Formula & Case & Method & Remark & Dissociation energy at 0 K [eV] \\
\hline
gas-phase dissociation MoCp2(OH)⁻ → MoCp(OH) + Cp⁻ & - & ωB97M-V//ωB97X-D3(BJ) & not checked against measurements & 2.11 \\
gas-phase dissociation Hf(vinyl)Cl3⁻ → Hf(vinyl)Cl2 + Cl⁻ & - & ωB97M-V//ωB97X-D3(BJ) & not checked against measurements & 2.58 \\
the gas-phase dissociation FeF2(CO)3⁺ → FeF2(CO)2⁺ + CO & - & ωB97M-V//ωB97X-D3(BJ) & not checked against measurements; a ground state's spin is unsure & 0.62 \\
gas-phase dissociation Si(OH)2(OMe)2⁺ → Si(OH)(OMe)2⁺ + OH & - & ωB97M-V//ωB97X-D3(BJ) & not checked against measurements & 2.29 \\
gas-phase dissociation Hf(NMe2)3(OH)⁻ → Hf(NMe2)3 + OH⁻ & - & ωB97M-V//ωB97X-D3(BJ) & not checked against measurements; more diffuse functions might bind the anion more; the ion is at best metastable & 3.45 \\
gas-phase dissociation SnEtCl3⁻ → SnEtCl2⁻ + Cl & - & ωB97M-V//ωB97X-D3(BJ) & not checked against measurements & 2.43 \\
dissociation of Rh(OH)⁺ into Rh and OH⁺ in the gas phase & - & ωB97M-V//ωB97X-D3(BJ) & not checked against measurements; a ground state's spin is unsure; an atom's spin-orbit lowering may be too small & 7.77 \\
gas-phase dissociation GeCl4(PMe3)⁻ → GeCl4⁻ + PMe3 & - & ωB97M-V//ωB97X-D3(BJ) & not checked against measurements & 0.22 \\
gas-phase dissociation TaCl4(StBu)⁺ → TaCl4 + StBu⁺ (rearranged) & - & ωB97M-V//ωB97X-D3(BJ) & not checked against measurements & 0.39 \\
gas-phase dissociation Nb(NMe2)5⁻ → Nb(NMe2)4 + NMe2⁻ & - & ωB97M-V//ωB97X-D3(BJ) & not checked against measurements & 2.15 \\
gas-phase dissociation Sn(OH)(dmap)⁺ → Sn(dmap)⁺ + OH & dmap: 1-dimethylamino-2-propoxo & ωB97M-V//ωB97X-D3(BJ) & not checked against measurements & 1.68 \\
gas-phase dissociation InHEt2⁺ → InEt2⁺ + H & - & ωB97M-V//ωB97X-D3(BJ) & not checked against measurements & 0.92 \\
the gas-phase dissociation n-C3F7OCH3⁻ (in loosely held pieces) → C2F5⁻ + CH3OCF2 & parent molecule: heptafluoropropyl methyl ether & ωB97M-V//ωB97X-D3(BJ) & not checked against measurements & 2.77 \\
gas-phase dissociation PH(tBu)⁺ (rearranged) → PH + tBu⁺ & - & ωB97M-V//ωB97X-D3(BJ) & not checked against measurements & 2.55 \\
the gas-phase dissociation CF3NO⁻ → CF2NO⁻ + F & parent molecule: trifluoronitrosomethane & ωB97M-V//ωB97X-D3(BJ) & not checked against measurements & 4.05 \\
gas-phase dissociation Ti(OEt)2⁺ → Ti(OEt) + OEt⁺ (rearranged) & - & ωB97M-V//ωB97X-D3(BJ) & not checked against measurements; a ground state's spin is unsure & 4.90 \\
gas-phase dissociation C6HF5⁺ → C6HF4 (SMILES Fc1[c]cc(F)c(F)c1F) + F⁺ & parent molecule: pentafluorobenzene & ωB97M-V//ωB97X-D3(BJ) & not checked against measurements & 13.40 \\
gas-phase dissociation InMe2(hfac)⁺ → InMe2 + hfac⁺ (rearranged) & hfac: hexafluoroacetylacetonato & ωB97M-V//ωB97X-D3(BJ) & not checked against measurements & 5.56 \\
gas-phase elimination of the GeH$_3$⁻ anion from Zn(GeH$_3$)Cl⁻ to leave ZnCl & - & ωB97M-V//ωB97X-D3(BJ) & not checked against measurements & 2.02 \\
gas-phase dissociation SnH2Ph⁺ → SnHPh + H⁺ & - & ωB97M-V//ωB97X-D3(BJ) & not checked against measurements & 8.63 \\
FeO⁻ formation by gas-phase elimination of atomic O from FeO$_2$⁻ & - & ωB97M-V//ωB97X-D3(BJ) & not checked against measurements; unsure, as CCSD(T) disagrees; may be wrong, to judge by measurements; a ground state's spin is unsure; spin-contaminated & 4.83 \\
loss of I⁻ from gaseous CF$_2$I⁻ to give CF$_2$ & - & ωB97M-V//ωB97X-D3(BJ) & not checked against measurements & 0.25 \\
the gas-phase dissociation CH2FCH=CH2⁻ (in loosely held pieces) → CH2FCCH2⁻ (as loosely held pieces) + H & parent molecule: 3-fluoropropene & ωB97M-V//ωB97X-D3(BJ) & not checked against measurements; the ion is at best metastable & 2.24 \\
dissociation of rearranged CH$_2$Br$_2$⁺ into CH$_2$Br⁺ and Br in the gas phase & - & ωB97M-V//ωB97X-D3(BJ) & not checked against measurements & 1.19 \\
SnH$_2$F⁺ → H⁺ + SnHF in the gas phase & - & ωB97M-V//ωB97X-D3(BJ) & not checked against measurements & 6.94 \\
removal of one neutral hydrogen atom from (CH$_2$SiH$_3$)$_2$⁺ in vacuum to leave SiH$_3$CHCH$_2$SiH$_3$⁺ & parent molecule: 1,4-disilabutane & ωB97M-V//ωB97X-D3(BJ) & not checked against measurements & 1.82 \\
the gas-phase dissociation CFCl⁻ → CCl⁻ + F & - & ωB97M-V//ωB97X-D3(BJ) & not checked against measurements & 4.85 \\
removal of one neutral carbon atom from C$_2$F⁺ in vacuum to leave CF⁺ & parent molecule: fluoroethynyl radical & ωB97M-V//ωB97X-D3(BJ) & not checked against measurements & 3.33 \\
removal of one neutral CO fragment from the free MoCl(CO)⁻ ion to leave MoCl⁻ & - & ωB97M-V//ωB97X-D3(BJ) & not checked against measurements; a ground state's spin is unsure & 1.50 \\
decomposition of gaseous SiCl(NH$_2$)$_3$⁻ (loosely associated fragments) into neutral Si(NH$_2$)$_3$ and the Cl⁻ anion & - & ωB97M-V//ωB97X-D3(BJ) & not checked against measurements; the ion is at best metastable & 0.68 \\
the gas-phase dissociation GaCl2(NEt2)⁺ → GaCl2 + NEt2⁺ (rearranged) & - & ωB97M-V//ωB97X-D3(BJ) & not checked against measurements & 0.12 \\
gas-phase elimination of the NH$_2$⁻ anion from MoF$_4$(NH$_2$)⁻ to leave MoF$_4$ & - & ωB97M-V//ωB97X-D3(BJ) & not checked against measurements & 4.85 \\